formula	symmetry	case	functional	remark	result
gaseous GaHI2	-	name: hydridodiiodogallium	ωB97M-V//ωB97X-D3(BJ)	not checked against measurements; probably a little low, as the bonds to iodine come out too short	EA_v 0.48 eV; vertical photodetachment energy of the anion 2.58 eV
an extra Mg atom in amorphous Si3N4	-	mean over cells' lowest sites	DD-PBE0 on r2SCAN geometries	not checked against measurements; a learned potential made the glass; the guest binds to a flaw of the glass in some cells; a charge between them is left out, as it didn't stay on the guest	(2+/0) charge transition level above the VBM 2.27 eV
H-elimination step cyclo[C(CH2CH3)CH2CH2CH2CH2CH]* → cyclo[C(CH2CH3)CH2CH2CH2CHCH]* + H* on an Ru(0001) slab	-	-	harmonic transition-state theory on r2SCAN+rVV10//rev-vdW-DF2	the same calculation in rev-vdW-DF2 missed its lab check on barriers	log10 k_fwd (s⁻¹) at 200 °C 12.7; log10 k_fwd (s⁻¹) at 300 °C 12.8; log10 k_fwd (s⁻¹) at 400 °C 12.8; log10(k_rev/s⁻¹) at 300 °C, per site at unit coverages 6.0; log10 of the reactive sticking coefficient at 300 °C 0.0
amorphous In-Ga-Zn-O (In:Ga:Zn = 1:1:4)	-	O atom (neighbours Ga at 1.94 Å (which has 5 O), Zn at 2.00 Å (4 O), Zn at 2.11 Å (5 O), In at 2.11 Å (5 O)), quenched sample no. 1, free of defects, convolved with a 1 eV broadening function, energies calibrated on the observed peak of ZnO	r2SCAN with a full core hole	not checked against measurements; a learned potential made the glass	X-ray absorption cross-section σ at O K-edge peak 1 of 2 1.00 Mb; peak absorption cross section at the oxygen K edge (2nd peak out of 2) 0.81 Mb
amorphous indium gallium oxide with an atomic In:Ga ratio of 1:2	-	In atom (bonded to 6 O at 2.13 to 2.31 Å), quenched, defect-free, sample ID 1	LAK on r2SCAN geometries	such values missed their lab check, which had only other elements; a learned potential made the glass; the sign means little, as η is near 1	quadrupole coupling constant C_Q of ¹¹⁵In 153 MHz
displacement of one H2O from [Cr(HO2)(H2O)5]²⁺(aq) by HO2⁻(aq) to form [Cr(HO2)2(H2O)4]⁺(aq)	-	ligand, in any protonation state: peroxide	ωB97M-V/C-PCM//B3LYP-D4 with no outer waters	the same calculation in ωB97M-V/SMD missed its lab check	log10 of the complex formation constant at 25 °C 27.6
Br in place of one Ni atom in the top plane of the ferromagnetic Ni(111) surface	-	Br relaxes off the site	rev-vdW-DF2	this method missed its lab check on pure metals	substitution energy with Br referenced to HBr(g) − ½ H2(g) and Ni to ferromagnetic bulk Ni -0.73 eV; E_segr from a like site at 4.0 Å depth to this site (negative if exothermic) -3.39 eV
an extra K atom in amorphous Zr2Al2O7	-	charge +1, mean over cells	r²SCAN	a learned potential made the glass	Q_Bader(K) at the saddle point of the migration path 0.74 e; transition-state total magnetic moment for migration 0 μ_B; d_min(K–X), X = any atom, migration saddle point 2.24 Å; strain energy of the amorphous host at the migration saddle point 2.52 eV
NiAs-type platinum monobismuthide	P6_3/mmc, no. 194	crystal structure from r2SCAN	r2SCAN + Boltzmann transport with a constant relaxation time	this method missed its lab check on Hall coefficients for a constant mean free path	normal Hall coefficient at 295 K (low field along a, negative for n-type conduction) -0.846 ×10⁻¹⁰ m³/C; ordinary weak-field Hall coefficient at 295 K with the field along the c axis (negative for electron-like carriers) -1.01 ×10⁻¹⁰ m³/C; directional mean of the ordinary Hall coefficient for ω_cτ ≪ 1 at 295 K (R_H < 0 for electrons) -0.899 ×10⁻¹⁰ m³/C
N vacancy close to the Si3N4/GaN interface for the two polar orientations of GaN	-	1.2 Å into the amorphous Si3N4 from interface 1, the Ga face, (0001), of GaN against Si3N4, total charge +1, reaction: the N vacancy + H2 → 2 H on its cations	r²SCAN	one path at one site in one model; only H's modes are counted; not checked against measurements	zero-point vibrational energy (ZPVE) correction to the forward barrier height, with H -0.041 eV; ZPE(TS) − ZPE(initial state), D isotope -0.029 eV; ΔZPE of the reverse barrier with hydrogen -0.088 eV; ΔE_ZPE,rev (D) -0.063 eV; zero-point energy contribution to ΔE of reaction, with hydrogen 0.048 eV; zero-point energy contribution to ΔE of reaction, with deuterium 0.034 eV
an O vacancy near the interface of amorphous HfO2 on amorphous In3GaZn2O8	-	3.9 Å into the amorphous In3GaZn2O8 from interface 2, at a site bonded to 4 In	TASK	one site in one model; one charge is only metastable; the glass itself may hold the carrier; the defect moves or rebonds away from this site; not converged with the cell's size; a lower structure may be missing; the same calculation in HSE06 missed its lab check	trap energy E_T − E_V for the +2/0 transition, with respect to the a-In3GaZn2O8 valence band 2.24 eV
aqueous cleavage of the B-N bond of B(OH)2-NHB(NH2)2 (a cluster model of boron nitride) by F⁻	-	explicit solvation by 3 further H2O, 1 mol dm⁻³ etchant, by an associative mechanism	ωB97M-V/SMD//B3LYP-D4	this method missed its lab check	electronic energy of adduct INT3 minus the sum of the electronic energies of the isolated reactants -1.2 kJ/mol; electronic energy change from the isolated reactants to the fourth TS (cleavage of the boron–nitrogen bond) 0.9 kJ/mol; ΔE_el(separated reactants → product complex) -72.5 kJ/mol
interstitial-type H defect near the boundary of non-crystalline Al2O3 on non-crystalline InGaZnO4	-	z = 0.1 Å into a-Al2O3 (z = 0 at interface 2), nearest bonded atoms 1 O at q = +1 and 1 Ga at q = -1	HISS	one site in one model; a metastable level in HSE06; the H stays a proton, with its electrons on the stack's own atoms; the same calculation in HSE06 missed its lab check	trap energy E_T − E_V for the 0/-1 transition, with respect to the a-InGaZnO4 valence band 3.24 eV
the gas-phase reaction NHF2 → NF2 + H	-	-	ωB97M(2)//PBE0-D3(BJ)	not checked against measurements	bond-breaking enthalpy at 298 K 306.3 kJ/mol
a free-standing (100) film of 6 cation layers cut from non-polar orthorhombic (Pbcn) HfO2	-	indexed on a 4.9 × 5.7 × 5.2 Å cell, with 1 × (O replaced by NH) on each face per 30 Å² cell	HSE06 on r2SCAN+rVV10 geometries	not checked against measurements; sensitive to the arrangement of H; the k-mesh can miss a band edge	χ (bulk CBM, two-surface average) 1.19 eV
organosilicate glass (SiCOH) with two methyl groups to three Si (modelled as Si27C18O45H54)	-	reaction Si-CH3 + H2S → Si-SH + CH4 of one molecule with one Si-CH3 bond, at one 1.83 Å bond picked for a low transition state, with the attacked Si bonded to 3 O and 1 C, and the leaving C to 3 H and 1 Si at angles of 111°, 111° and 111° to the bond	r2SCAN on r2SCAN+rVV10 geometries	the same calculation in r2SCAN+rVV10 missed its lab check on reaction energies; the glass is a bond-switching model	reaction energy E_rxn (w.r.t. the isolated molecule and bare glass, by-product outgassed, negative if downhill) -0.61 eV
amorphous In-Ga-Zn oxide (In:Ga:Zn = 3:1:2)	-	Zn atom (bonded to 5 O; to 6 O without the defect; 2.51 Å from the defect) at an O vacancy (charge 0; the missing O was bonded to 1 In and 3 Zn; nearest metals In at 1.7 Å, Zn at 2.0 Å, Zn at 2.3 Å, Zn at 2.5 Å and Zn at 3.4 Å)	LAK on r2SCAN geometries	such values missed their lab check; a learned potential made the glass; it may ionize in a larger cell	⁶⁷Zn quadrupole coupling C_Q (eQV_zz/h) 26.9 MHz
clean Co(0001)	-	ordered monolayer of the phosphonic acid C4H11O3P (R-PO(OH)2 → RPO3* + H2, R = butyl), 1-molecule cell, 4.76 molecules/nm²	r2SCAN+rVV10 on rev-vdW-DF2 geometries	not checked against measurements	energy change per molecule on reaction of the gas with the uncoated surface (negative if energy is released) -2.19 eV; Φ_bare 5.12 eV
the gas-phase dissociation MoO2Cl2(NHMe2)⁻ → MoO2Cl2⁻ + HNMe2	-	-	ωB97M-V//ωB97X-D3(BJ)	not checked against measurements	fragmentation energy at 0 K 0.48 eV
dhcp lanthanum	P6_3/mmc, no. 194	crystal structure from r2SCAN	LAK	the structure isn't fully relaxed; the lattice has imaginary phonons at 295 K in one or more functionals	average Fermi velocity 4.09 ×10⁵ m/s
reaction of PO(OH)2-OSi(OH)3 (phosphosilicate glass model cluster) with liquid water to break the P–O bond	-	associative pathway in pure water, 3 extra explicit H2O	r2SCAN-D4/SMD//B3LYP-D4	this method missed its lab check	largest free energy barrier at 25 °C measured from the reactants or any preceding minimum 133.3 kJ/mol; log10 of the per-bond transition state theory rate in s⁻¹ at 25 °C in pure H2O -10.6
tungsten carbide (WC)	P-6m2, no. 187	oxygen trapped by the carbon vacancy	r²SCAN	not checked against measurements	log₁₀(N_vac/N_host) for a trapped O fraction of 0.5 at T = 100 °C -91.5; log₁₀(N_vac/N_host) for a trapped O fraction of 0.5 at T = 400 °C -51.1; log₁₀(N_vac/N_host) for a trapped O fraction of 0.5 at T = 800 °C -32.3
polar orthorhombic (Pca21) Hf0.5Zr0.5O2 with Ca on 6.25% of the cation sites and Nb on 12.5% of the cation sites	-	stress-free, one quasi-random Hf13Zr13Nb4Ca2O64 cell, uniform polarization reversal through the tetragonal structure	r²SCAN	the same calculation in r2SCAN+rVV10 missed its lab check; the tetragonal structure is no minimum here, so the path may pass by others; real films switch at far lower fields	E_c (intrinsic, max. path slope, forward) 9.6 MV/cm; intrinsic coercive field for backward switching, from the steepest slope of the energy path 12.1 MV/cm
OH on the bare platinum (111) surface	-	0.94 intact molecules per nm²	vdW-DF2	-	shortest bond from adsorbate O to surface Pt 2.21 Å